Simulation summary

## H-terminated Si0.5Ge0.5(100)-(2×1) with one H per dimer atom, etch step (*Ge)2(*SiH)Ge(OH) + H2O(g) + H2O(g) → (*Ge)(*SiH)Ge(OH)2 + *GeH + H2O(g) (H2O breaking the Ge-Ge back bond, with a second H2O as the proton's relay), 1.22 nm² cell
HSE06-D3(BJ)//r2SCAN+rVV10 with a ωB97M-V cluster correction results
remark: r2SCAN+rVV10 missed its lab check on barriers; one random arrangement of the alloy
activation barrier (from the adsorbed state): 2.16 eV
transition-state energy (relative to the separated reactants): 1.23 eV
reverse barrier (from the adsorbed products): 1.32 eV

## reaction ZrCp2Cl2* → Zr(cyclo[CCHCHCHCH])CpCl2* + H* on Si-terminated ZrSi2(021) (axes c < a < b)
RPBE//rev-vdW-DF2 results
remark: the barrier may be far too high, as the path may not begin at the reactant's lowest pose; the reactant is unbound in this method, so this means little
activation barrier from the adsorbed reactant: 1.25 eV

## (Ta, N) co-substituted perovskite BaTiO3 (1 Ta on Ti sites and 1 N on O sites per 8 formula units), lowest arrangement found, stress-free, space group Cm, pseudocubic axes a ≤ b ≤ c
LDA results
remark: not checked against measurements; includes local shifts around the defects
mean polar displacement of Ti along a: 0.069 Å
mean polar displacement of Ti along b: 0.069 Å
mean polar displacement of Ti along c: 0.094 Å

## α-cristobalite SiO2(101) with 4.9 single silanols per nm², band of the O-H stretch of hydrogen-bonded OH bonded to Si (one mode per cell) at the reacting site before the step O-HfCl3* + MeNH2 → O-HfCl2(NHMe)* + HCl (earlier: HfCl4 binds at O-H and loses Cl as HCl), 1.6 nm² cell
PBEsol results
remark: not checked against measurements
infrared intensity (per cell, field normal to the surface): 130 km/mol

## fluorinated bixbyite In2O3(111), with 3.4 F per nm², ligand transfer F* + Al(CH3)3 → CH3* + AlF(CH3)2, which hands CH3 to a top In atom (originally bonded to 3 O and 3 F; already with 1 CH3 in place of as many F), 1.78 nm² cell
rev-vdW-DF2//r2SCAN+rVV10 results
remark: r2SCAN+rVV10 missed its lab check on barriers; a higher saddle may lie on the way; other bonds change too; the barrier may be largely the molecule's release from another site
transition-state energy (relative to the separated reactants): -0.14 eV
reverse barrier (from the adsorbed products): 2.24 eV

## solid Hf2(thd)2(OiPr)6, molecular crystal, space group P-1, 1 formula unit per primitive cell, an ordered model of a disordered crystal
rev-vdW-DF2 results
mean Hf-O bond length: 2.083 Å
mean bridged Hf-Hf distance: 3.450 Å
shortest intermolecular H-H contact: 2.23 Å
shortest intermolecular C-H contact: 2.91 Å
shortest intermolecular C-C contact: 3.57 Å

## carborundum (SiC) in P6_3mc, Nb_Si at the Si core of the basal-plane 90° Shockley partial dislocation, 4H polytype, Burgers vector 1/3⟨1-100⟩, line along ⟨11-20⟩, glide plane (0001), core structure: glide set, with the double-period reconstruction, one defect per 12.3 Å of line
r2SCAN results
distance from Nb to its nearest atom (in the bulk, charge +1): 2.02 Å
Löwdin charge of Nb (in the bulk, charge +1): 1.23 e

## antipolar o-Hf0.5Zr0.5O2 (Pbca) with 6.25% Li cation substitution compensated by 4.69% vacancies on the O sublattice, stress-free, one quasi-random Hf15Zr15Li2O61 cell
r2SCAN+rVV10 results
remark: not checked against measurements
shortest edge of the pseudocubic cell: 4.999 Å
middle edge of the pseudocubic cell: 5.103 Å
longest edge of the pseudocubic cell: 5.221 Å

## SiH2I adsorbed on Cl-precovered (7.8 nm⁻²) Si-terminated NiSi2(111), 1.15 nm² cell
rev-vdW-DF2 results
remark: this method missed its lab check on clean surfaces; the surface itself rearranges
formation energy (against SiH4(g), HI(g) and H2(g)): 0.06 eV
change in adsorption energy from the clean surface (positive if weaker): 1.63 eV

## acid ionization of [Ta(H2PO4)2(OH)3(H2O)] to [Ta(HPO4)(H2PO4)(OH)3]⁻ and H⁺ with loss of H2O in aqueous solution, ligand, in any protonation state: phosphate
ωB97M-V/C-PCM//B3LYP-D4 with no outer waters and a literature proton hydration energy results
remark: the same calculation in ωB97M-V/SMD missed its lab check
pKa at 25 °C: -1.9

## gaseous Al(OH)(Me-amd)2, name: bis(N,N'-dimethylacetamidinato)(hydroxo)aluminium
binary-encounter-Bethe (BEB) theory on G0W0 levels//ωB97X-D3(BJ) results
remark: not checked against measurements
electron energy at the peak of the ionization cross section: 74 eV

## a-In–Ga–Zn–O with cation ratio In:Ga:Zn = 1:4:1, O atom (of a hydroxyl; neighbours Ga at 1.89 Å (which has 4 O), In at 2.35 Å (6 O), Zn at 2.38 Å (5 O); H at 0.970 Å; 0.97 Å from the defect) at interstitial H (charge +1; as a hydroxyl; nearest metals Ga at 2.4 Å, In at 2.7 Å, Ga at 3.0 Å, Zn at 3.1 Å and Ga at 3.4 Å), 1 eV broadening, energy scale calibrated to ZnO's measured peak
LAK with a full core hole on r2SCAN geometries results
remark: such values missed their lab check; a learned potential made the glass
onset of the O K-edge absorption (where the cross-section reaches 0.25 Mb): 533.67 eV
centroid of the O K-edge absorption (over 528 to 548 eV): 539.39 eV
peak energy of the O K-edge absorption (1st of 3 peaks): 535.6 eV
peak energy of the O K-edge absorption (2nd of 3 peaks): 539.8 eV
peak energy of the O K-edge absorption (3rd of 3 peaks): 546.5 eV